Simulation summary

cubic CsPaSe₃ (space group Pm3̄m, No. 221)
functional: r2SCAN+rVV10
Pugh ratio (K/G): 1.94
longitudinal sound velocity: 4.07 km s⁻¹
transverse sound velocity: 2.25 km s⁻¹
average elastic wave velocity vm: 2.51 km s⁻¹
Debye characteristic temperature: 232 K
κ_min: 0.46 W m⁻¹ K⁻¹

Ba3Cu2O6 (space group I4/mmm)
functional: DFT (r2SCAN)
Pugh ratio (K/G): 2.04
longitudinal sound velocity: 5.12 km s⁻¹
transverse sound velocity: 2.79 km s⁻¹
average elastic wave velocity vm: 3.11 km s⁻¹
Debye characteristic temperature: 374 K
κ_min: 0.97 W m⁻¹ K⁻¹

cubic YSc₆Se₈ (space group Fm3̄m, No. 225)
functional: DFT (r2SCAN)
remark: metallic, and in good metals electrons carry most of the heat
Pugh ratio (K/G): 1.52
longitudinal sound velocity: 5.31 km s⁻¹
transverse sound velocity: 3.14 km s⁻¹
average elastic wave velocity vm: 3.48 km s⁻¹
Debye characteristic temperature: 371 K
κ_min: 0.83 W m⁻¹ K⁻¹

tetragonal La₄MgAg (space group P4/mmm, No. 123)
functional: DFT (r2SCAN)
remark: metallic, and in good metals electrons carry most of the heat
Pugh ratio (K/G): 1.70
longitudinal sound velocity: 3.14 km s⁻¹
transverse sound velocity: 1.80 km s⁻¹
average elastic wave velocity vm: 2.00 km s⁻¹
Debye characteristic temperature: 186 K
κ_min: 0.37 W m⁻¹ K⁻¹

Nb4W5 (space group I4/mmm)
functional: DFT (r2SCAN)
remark: metallic, and in good metals electrons carry most of the heat
Pugh ratio (K/G): 2.70
longitudinal sound velocity: 5.11 km s⁻¹
transverse sound velocity: 2.54 km s⁻¹
average elastic wave velocity vm: 2.85 km s⁻¹
Debye characteristic temperature: 333 K
κ_min: 0.87 W m⁻¹ K⁻¹

tetragonal HfRhAl₅ (space group P4/mmm, No. 123)
functional: DFT (r2SCAN)
remark: metallic, and in good metals electrons carry most of the heat
Pugh ratio (K/G): 1.64
longitudinal sound velocity: 6.19 km s⁻¹
transverse sound velocity: 3.59 km s⁻¹
average elastic wave velocity vm: 3.99 km s⁻¹
Debye characteristic temperature: 465 K
κ_min: 1.1 W m⁻¹ K⁻¹

tetragonal Y₅AuTe₄ (space group I4/m, No. 87)
functional: r2SCAN+rVV10
remark: metallic, and in good metals electrons carry most of the heat
Pugh ratio (K/G): 1.76
longitudinal sound velocity: 4.04 km s⁻¹
transverse sound velocity: 2.30 km s⁻¹
average elastic wave velocity vm: 2.56 km s⁻¹
Debye characteristic temperature: 249 K
κ_min: 0.51 W m⁻¹ K⁻¹

trigonal Sr₃TeS₂ (space group P3̄m1, No. 164)
functional: r2SCAN+rVV10
Pugh ratio (K/G): 1.53
longitudinal sound velocity: 4.61 km s⁻¹
transverse sound velocity: 2.72 km s⁻¹
average elastic wave velocity vm: 3.02 km s⁻¹
Debye characteristic temperature: 288 K
κ_min: 0.58 W m⁻¹ K⁻¹